{"formula": "Au3VSe4", "sg": "P-43m, no. 215", "case": "neutral Se vacancy, 32-atom supercell", "xc": "r²SCAN", "average outward displacement of the defect's nearest neighbors [Å]": -0.609, "maximum host-atom displacement [Å]": 0.873}
{"formula": "Zr4NiGa", "sg": "I422, no. 97", "case": "neutral Ni vacancy, 24-atom supercell", "xc": "r²SCAN", "average outward displacement of the defect's nearest neighbors [Å]": 0.031, "maximum host-atom displacement [Å]": 0.042}
{"formula": "YGaAl6N8", "sg": "P-42m, no. 111", "case": "neutral Al vacancy (site 2 of 3), 32-atom supercell", "xc": "r²SCAN", "average outward displacement of the defect's nearest neighbors [Å]": 0.357, "maximum host-atom displacement [Å]": 0.361}
{"formula": "PtV2Se6", "sg": "C2/m, no. 12", "case": "neutral Se vacancy (next to 3 V), 27-atom supercell", "xc": "r²SCAN+D3(BJ)", "average outward displacement of the defect's nearest neighbors [Å]": 0.459, "maximum host-atom displacement [Å]": 0.757}